Simulation summary

We ran PBEsol on Al0.67Sc0.33N (wurtzite), Y content 8.33% of cation sites (+1% biaxially strained (0001) film, disorder represented by a single Al28Sc16Y4N48 SQS, concerted polarization flip through the flat-layered hexagonal structure) (remark: not checked against measurements) and found that its switching barrier is 126.3 meV per formula unit and its energy of the reversed state relative to the start, with the dopants left in place is 3.4 meV per formula unit.